With PBE0-D3(BJ)//ωB97X-D3(BJ), we obtain for an intermediate formed when Sn(C2H5)Cl undergoes gas-phase ligand exchange with Zn(C2H5)2 to yield Sn(C2H5)2 and Zn(C2H5)Cl (singlet state, off-pathway, with both old and new bonds present) (remark: not checked against measurements) a H − H(separated reactants) at 298 K of -62.7 kJ mol⁻¹.
Calculations on the reactant complex of the gas-phase protolysis MoCp2Cl2 + HCOOH → Mo(HCOO)CpCl2 + CpH (calculated as a singlet) with r2SCAN-D4//ωB97X-D3(BJ) (remark: not checked against measurements) yield a H − H(separated reactants) at 298 K of -52.7 kJ mol⁻¹.
With PW6B95-D3(BJ)//ωB97X-D3(BJ), we obtain for the reactant complex of the gas-phase oxidative addition NiCl2 + N2H4 → Ni(NH2)2Cl2 (triplet) (remark: not checked against measurements) a H − H(separated reactants) at 298 K of -125.4 kJ mol⁻¹.
With PW6B95-D3(BJ)//ωB97X-D3(BJ), we obtain for the entrance-channel complex of the protolysis Ti(CH3)Cl3(g) + (CH3)3CNH2(g) → Ti((CH3)3CNH)(CH3)Cl2(g) + HCl(g) (calculated as a singlet) (remark: not checked against measurements) a H − H(separated reactants) at 298 K of -70.5 kJ mol⁻¹.